Calculations on SrCaZnP2 (Cmc21, #36) with DFT (r2SCAN) yield an electronic contribution to the dielectric constant of 8.28, an ionic dielectric constant ε_ion of 7.32, a refr. index of 2.88, a linear birefringence of 0.076, a normal-incidence reflectivity from ε∞ of 0.234 and an electronic polarizability of 19.7 Å³ per formula unit. With hybrid DFT (HSE06), we obtain for AgCoInF6 (P-31c, #163) an electronic contribution to the dielectric constant of 2.30, a refr. index of 1.52, a linear birefringence of 0.051, a normal-incidence reflectivity from ε∞ of 0.042 and an electronic polarizability of 9.54 Å³ per formula unit.